First-principles data

| crystal | case | method | sphere-integrated magnetic moment on the AlBr fragment after 249.22 fs [μ_B] | sphere-integrated magnetic moment on the AlBr fragment after 331.03 fs [μ_B] | sphere-integrated magnetic moment on the AlBr fragment after 416.74 fs [μ_B] |
|---|---|---|---|---|---|
| initially clean Al(111) surface with Br at a coverage of 4.8 × 10¹⁴ cm⁻² | recoil ejection of AlBr from the surface, kick along the outward normal to the group AlBr as a whole with ligands that it shared with its neighbours, which has 7 Al-Al and 1 Br-Al bonds to the surface and whose Al lies 3.38 Å below the highest atom, 0.83 nm² cell at 0 K, one trajectory after a recoil of 3.276 eV | r²SCAN molecular dynamics | 0.00 | 0.00 | 0.00 |